Computed values

crystal, space group, case, theory, workfunction [eV]
Mg2Ir2Si, P4/mbm, "(100) surface, 6.1 Å film", GGA-PBEsol, 4.0
tetragonal IrNi3, P4/mmm, "(110) surface, film thickness 11.0 Å", rev-vdW-DF2+SOC, 5.4